| compound | space group | case | functional | remark | result |
|---|---|---|---|---|---|
| 4H-SiC | P6_3mc, no. 186 | chlorine–silicon complex (Cl_{C}–Si_{C}), 4H polytype, charge +2, spin 1/2, on the hexagonal site of C and the quasi-cubic site of C, about Cs symmetry, nucleus: C with 4 Si at 1.87 to 1.89 Å, 4.38 Å from the atom with the most spin | DD-PBE0 on HSE06 geometries | - | A_iso(¹³C) 23.9 MHz; dipolar part of the ¹³C hyperfine interaction, (A∥ − A_iso)/2 1.58 MHz; site spin magnetisation (Voronoi-cell integration) 0.017 electrons |
| C | Fd-3m | Mg on C's site next to a vacancy of C, charge -2, spin 1, about D3d symmetry, nucleus: C with 4 C at 1.53 to 1.55 Å, 2.42 Å from the atom with the most spin, mean of 12 alike | r²SCAN on HSE06 geometries | in a test radical the isotropic part was over 25% off the all-electron value | A_iso(¹³C) 6.26 MHz; dipolar part of the ¹³C hyperfine interaction, (A∥ − A_iso)/2 1.25 MHz |